Computed values

The carbon–gallium complex (C_Al–Ga_Al) in α-Al2O3 (charge +3, spin 1, about C1 symmetry, nucleus: O with 3 Al at 1.84 to 2.03 Å, 2.81 Å from the atom with the most spin) was studied in PBEsol on HSE06 geometries, where its isotropic hyperfine interaction with the oxygen-17 nucleus equals -12.1 MHz, its ¹⁷O anisotropic hfi parameter (A∥ − a)/2 equals -41.8 MHz, its e²qQ/h for ¹⁷O equals -7.53 MHz and its Voronoi atomic spin population ρ equals 0.544 electrons.